According to PBE, Mg2Zn2Se3Te [Cm] has a theoretical smallest direct gap of 1.398 eV.

According to HSE06@PBE, SnGeSi2O8 [Pm] has a theoretical smallest direct gap of 4.234 eV.

According to GW (G₀W₀@PBE), BeZnO2 [P3m1] (-1.5% uniaxial strain along [1-100]) has a theoretical smallest direct gap of 3.995 eV.

According to GW (G₀W₀@PBE), tetragonal Hf$_{2}$ZrSiO$_{8}$ [#119] (biaxial ε$_{∥}$ = +1.5%, (001) plane) has a theoretical smallest direct gap of 6.039 eV.